Simulation summary

Formula & Space group & Case & Theory & Result \\
\hline
rhombohedral Ga$_4$BAs$_5$ & R3m, #160 & -0.5% uniaxial strain along [11-20] & MACE-MPA-0 (machine-learned potential) & lowest zone-centre optic mode frequency (negative when imaginary) 43.87 cm^-1 \\
rhombohedral AlSCl & R3m, #160 & - & r²SCAN+D3(BJ) & lowest zone-centre optic mode frequency (negative when imaginary) 82.60 cm^-1; average lattice thermal conductivity at 300 K 8.497 W/(m·K); basal-plane (⊥ c) lattice thermal conductivity at T = 300 K 11.99 W/(m·K); average lattice thermal conductivity of the isotopically pure crystal at 300 K 8.733 W/(m·K) \\